Compound; System; Method; Quadrupole coupling eQVzz/h of ³³S [MHz]; Field-gradient asymmetry η; Net spin on the atom (in its Voronoi cell) [electrons]; Net s spin on the atom (in its PAW sphere) [electrons]; Net p spin on the atom (in its PAW sphere) [electrons]; Net d spin on the atom (in its PAW sphere) [electrons]
4H-carborundum; S-on-C substitution adjacent to a vanadium-on-Si substitution, 4H polytype, charge 0, spin 3/2, on the quasi-cubic site of C and the quasi-cubic site of Si, about Cs symmetry, nucleus: S with 3 Si at 2.17 Å and 1 V at 2.30 Å, part of the defect, 2.3 Å from the atom with the most spin; HSE06; 8.68; 0.15; 0.067; -0.006; -0.023; 0.029